DFT results

[DFT-r2SCAN] rhombohedral potassium hexafluorophosphate (KPF6) in R-3, no. 148: net magnetic moment = 0.00 μB/atom
[DFT (LDA)] La2Ti2O7 in Fd-3m: net magnetic moment = 0.00 μB/atom
[r2SCAN+rVV10] monoclinic Nb1 S4 Ti1 in C2/m, no. 12: net magnetic moment = 0.00 μB/atom
[r2SCAN+rVV10] Be3Te2I2 in I-42d: net magnetic moment = 0.00 μB/atom
[DFT-r2SCAN] Co4Zn3Ge3 in I4/mmm: net magnetic moment = 0.00 μB/atom
[DFT-r2SCAN] Zr3Nb2Si3 in P63/mcm: net magnetic moment = 0.00 μB/atom
[DFT-PBE] ScNi4Pd in F-43m: net magnetic moment = 0.00 μB/atom
[HSE06+D3] K4Li2BiSb in Amm2: net magnetic moment = 0.00 μB/atom
[r2SCAN+rVV10] orthorhombic La1 Ni1 Si1 in Cmce, no. 64: net magnetic moment = 0.00 μB/atom
[r2SCAN+rVV10] trigonal Cl7 Nb3 Te1 in P3m1, no. 156: net magnetic moment = 0.00 μB/atom
[DFT-r2SCAN] tetragonal F1 Mg2 N1 in I41/amd, no. 141: net magnetic moment = 0.00 μB/atom
[r2SCAN+rVV10] RbNbO3 in P-1: net magnetic moment = 0.00 μB/atom
[DFT-r2SCAN] orthorhombic Co1 Ni1 P1 in Pnma, no. 62: net magnetic moment = 0.00 μB/atom
[DFT-r2SCAN] orthorhombic Lu1 P1 S1 in Pnma, no. 62: net magnetic moment = 0.00 μB/atom
[r2SCAN+rVV10] tetragonal Li4 O5 U1 in I4/m, no. 87: net magnetic moment = 0.00 μB/atom
[DFT-r2SCAN] TbAl2Si2 in P-3m1 (remark: 4f moments left out): net magnetic moment = 0.00 μB/atom
[DFT-r2SCAN] Li2BaTh3Ge4 in R-3m: net magnetic moment = 0.00 μB/atom
[DFT-r2SCAN] monoclinic potassium bismuth tungstate (KBiW2O8) in C2/c, no. 15: net magnetic moment = 0.00 μB/atom
[DFT-r2SCAN] body-centered cubic silver(I) phosphate: net magnetic moment = 0.00 μB/atom
[DFT-r2SCAN] cubic Cd3 Nb1 in Pm-3m, no. 221: net magnetic moment = 0.00 μB/atom
[rev-vdW-DF2] monoclinic Ge3 Pb1 Se4 in Pm, no. 6: net magnetic moment = 0.00 μB/atom
[DFT-r2SCAN] cubic Hg1 Zr3 in Pm-3m, no. 221: net magnetic moment = 0.00 μB/atom
[r2SCAN+rVV10] cubic rhenium sulfide selenide (ReSeS) in F-43m, no. 216: net magnetic moment = 0.00 μB/atom
[r2SCAN+rVV10] cuprite dicopper oxide: net magnetic moment = 0.00 μB/atom
[DFT-PBEsol] orthorhombic Ir1 P1 Ru1 in Pnma, no. 62: net magnetic moment = 0.00 μB/atom
[vdW-DF-cx] matlockite-type BaClF in P4/nmm: net magnetic moment = 0.00 μB/atom
[r2SCAN+rVV10] rhombohedral Br6 Cd2 Hg1 in R-3m, no. 166: net magnetic moment = 0.00 μB/atom
[r2SCAN+rVV10] tetragonal Ge3 La1 Ru1 in I4mm, no. 107: net magnetic moment = 0.00 μB/atom
[DFT-r2SCAN] orthorhombic tetrapalladium sulfide (Pd4S) in Cmcm, no. 63: net magnetic moment = 0.00 μB/atom
[r2SCAN+D4] monoclinic Hf1 O4 Te1 in P21/c, no. 14: net magnetic moment = 0.00 μB/atom
[DFT-r2SCAN] perovskite-type LaRh3B (remark: the magnetic order is undecided): net magnetic moment = 0.11 μB/atom
[r2SCAN+rVV10] tetragonal Hf2 Sb3 Sn1 in P-4m2, no. 115: net magnetic moment = 0.00 μB/atom